With r²SCAN, we obtain for near-interface oxygen vacancy in a-HfO₂/a-InGaZn₄O₇ (2.9 Å into the amorphous InGaZn4O7 from interface 2, total charge 0, reaction: the O vacancy + H2 → 2 H on its cations) (remark: one path at one site in one model; not checked against measurements) a reverse barrier of 1.42 eV.
Calculations on a Zn atom (bonded to 4 O; 3.24 Å from the defect) at an O vacancy (charge 0; the missing O was bonded to 2 In, 1 Ga and 1 Zn; nearest metals In at 2.0 Å, In at 2.1 Å, Ga at 2.4 Å, Zn at 2.4 Å and In at 3.2 Å) in amorphous InGaZnO₄ (a-InGaZnO₄) with HSE06 on r2SCAN geometries (remark: such values missed their lab check; a learned potential made the glass) yield a quadrupole coupling C_Q of ⁶⁷Zn of 19.3 MHz.
With harmonic transition-state theory on rev-vdW-DF2, we obtain for the reaction N₂H₄* + F* → NH₂NH* + HF* on the Mo(111) surface (remark: this method missed its lab check on barriers; a lower minimum lies just before the saddle) a log10 of the forward rate constant in s⁻¹ (200 °C, per site at unit coverages) of 7.4, a log10 of the forward rate constant in s⁻¹ (300 °C, per site at unit coverages) of 8.4 and a log10 of the forward rate constant in s⁻¹ (400 °C, per site at unit coverages) of 9.0.
With r2SCAN+rVV10, we obtain for the reaction O-H* + MoO2Cl2 → O-MoO2Cl* + HCl at a full inhibitor layer of butanoic acid (bound by nPrCOOH + OH* → C4H7O2* + H2O; 3.4 per nm²) on amorphous SiO2 with 4.1 OH per nm² (1.45 nm² cell) (remark: an unconfirmed saddle; one patch of a glass that a learned potential made; the slab has a lower form) a reacting H-Cl distance at the transition state of 1.41 Å, a reacting Mo-O distance at the transition state of 2.09 Å, a reacting O-H distance at the transition state of 1.42 Å and a reacting Mo-Cl distance at the transition state of 2.80 Å.
Calculations on Al-doped polar orthorhombic HfO₂ (Pca2₁) with Al on 6.25% of cation sites and charge-compensating vacancies on 1.56% of O sites ((001) film at -1% biaxial strain, one quasi-random Hf30Al2O63 cell, single domain, axis 1 the long one and 3 along the polarization as counted from fluorite) with r²SCAN (remark: not checked against measurements) yield an elastic constant C11 of 359 GPa, an elastic constant C22 of 406 GPa, an elastic constant C33 of 422 GPa, an elastic constant C23 of 141 GPa, an elastic constant C13 of 102 GPa and an elastic constant C12 of 149 GPa.
With one-shot HSE06 on r2SCAN+rVV10 orbitals and geometries, we obtain for a free-standing (011) film of 8 cation layers cut from polar orthorhombic (Pca21) HfO2 (polar axis c, 1×2 cell, with 1 × (OH⁻ added on the positive face and H⁺ added on the negative face) per 74 Å² cell) (remark: not checked against measurements; includes the effect of the field from its faces' net charge; rough, as the bare film leaves this phase) an energy change from the bare film (per pair of charges put on the faces, taking up H2O, negative if favorable) of 0.738 eV.
With transition-state theory on ωB97M(2)//PBE0-D3(BJ), we obtain for the gas-phase reaction ZnCl(NiPr2) → ZnHCl + iPrN=CMe2 (remark: not checked against measurements) a log10 of the high-pressure rate constant in s⁻¹ (200 °C) of -6.2, a log10 of the high-pressure rate constant in s⁻¹ (300 °C) of -2.9 and a log10 of the high-pressure rate constant in s⁻¹ (400 °C) of -0.5.
Calculations on one N2 molecule in glassy phosphosilicate network of composition Si₃₂P₄O₇₄ with 0.125 P atoms per Si (at one cell's bottleneck, in a ring of 8 Si, 2 P and 10 O atoms, centred 2.22 Å from the nearest atom of the undisturbed glass, closest contact N to O 2.73 Å) with r2SCAN+rVV10 (remark: the glass is a bond-switching model) yield a length of the hop over the barrier of 5.7 Å, a largest net move of an atom of the glass in the hop over the barrier of 0.3 Å, a barrier of that single hop from its shallower side (at coarser settings) of 0.68 eV and a barrier of that single hop from its deeper side (at coarser settings) of 1.01 eV.
With r²SCAN, we obtain for an O atom (bonded to 2 In and 2 Zn; 3.10 Å from the defect) (the lower in shift of 2 such) at an O vacancy (charge 0; the missing O was bonded to 3 In and 1 Zn; nearest metals Zn at 1.6 Å, In at 2.0 Å, In at 2.2 Å, In at 2.4 Å and In at 3.6 Å) in amorphous phase of In-Ga-Zn-O with 5:1:3 cation stoichiometry (remark: not checked against measurements; a learned potential made the glass; it may ionize in a larger cell; with the core hole its sign may differ) an initial-state O 1s binding-energy shift (relative to its element's mean in the defect-free film) of -0.15 eV and an initial-state O 1s binding-energy shift (relative to the same atom without the defect) of 0.08 eV.
Calculations on an inhibitor layer of (tert-butyl)(dimethylamino)dimethylsilane (bound by SiMe2(tBu)(NMe2) + H* → SiC6H15* + C2H7N) on amorphous Al2O3 with 7.2 OH per nm² (1.11 nm² cell) with optB88-vdW//r2SCAN+rVV10 (remark: r2SCAN+rVV10 missed its lab check on layers' densities and losses; one patch of a glass that a learned potential made; the slab has a lower form; this layer may not form) yield a saturation coverage (until sites run out or further molecules gain over 0.6 eV less than the first) of 1.8 molecules per nm².
With r²SCAN, we obtain for Laᵢ migration in diamond cubic Si (Fd-3m, No. 227) (path: the lowest for long-range travel, charge +3) (remark: a change of spin could lower the barrier; this method missed its lab check) a migration volume (positive if pressure raises the barrier) of 0.2 Å³, a slope of the migration barrier with tensile biaxial strain in the (001) plane (minimum over orientations) of -49 meV/%, a slope of the migration barrier with tensile biaxial strain in the (001) plane (maximum over orientations) of 23 meV/%, a slope of the migration barrier with tensile strain under uniaxial stress along [110] (minimum over orientations) of -95 meV/% and a slope of the migration barrier with tensile strain under uniaxial stress along [110] (maximum over orientations) of 51 meV/%.
Calculations on an O vacancy holding one H (charge 0; as H on metal; the missing O was bonded to 1 In and 2 Ga; nearest metals In at 1.5 Å, Ga at 1.8 Å, Zn at 2.3 Å, Ga at 2.8 Å and Zn at 3.7 Å) in amorphous In-Ga-Zn oxide (In:Ga:Zn = 1:2:1) with HSE06 on r2SCAN geometries (remark: not checked against measurements; a learned potential made the glass; this form is never the stable one in HSE06) yield a standard deviation of the whole ESR pattern from In, Ga and H hyperfine splittings of 333.4 mT, a standard deviation of the whole ESR pattern from In, Ga and H hyperfine splittings (without the nucleus that adds most) of 19.1 mT and a participation ratio of the spin (as a share of a cell of about 170 atoms) of 0.044.
Calculations on CN adsorbed on Al-terminated γ-TiAl(110) with RPBE//rev-vdW-DF2 (remark: the same calculation in rev-vdW-DF2 missed its lab check) yield a formation energy (against CH4(g), NH3(g) and H2(g)) of 2.17 eV.
Calculations on a Ga atom (neighbours O at 1.81, 1.84, 1.85 and 1.91 Å; H at 2.04 Å; nearest metal Zn at 3.04 Å; 2.04 Å from the defect) at interstitial H (charge 0; as H on metal; nearest metals Ga at 2.0 Å, Ga at 2.1 Å, Ga at 2.3 Å, Ga at 2.5 Å and Ga at 3.0 Å) in amorphous Ga-Zn mixed oxide with a molar Ga-to-Zn ratio of 5:1 with r²SCAN (remark: a learned potential made the glass; this form is never the stable one in HSE06) yield a net s spin on the atom (in its PAW sphere) of -0.007 electrons, a net p spin on the atom (in its PAW sphere) of -0.006 electrons and a net d spin on the atom (in its PAW sphere) of 0.010 electrons.
Calculations on substitutional sodium on the boron site in c-BN (charge +1, 3 unpaired electrons, no free-carrier scattering, 1e20 defects/cm³) with PBEsol (partly with r2SCAN force constants) + T-matrix and Boltzmann transport (remark: the same calculation in r2SCAN missed its lab check on dopants that give free carriers; leaves out scattering by the defect's spin or reorientation; from a small supercell, whose images affect the defect strongly) yield a lattice thermal conductivity at 300 K (with only the defect's mass change) of 640 W/(m K).
With HSE06-D3(BJ)//r2SCAN+rVV10, we obtain for the reaction Li* + F* + SiH4(g) → LiH* + SiH3F(g) at a top Li atom (originally bonded to 5 F) on LiF(100) (1.18 nm² cell) (remark: not checked against measurements) a reaction energy of the ligand's uptake of 1.44 eV.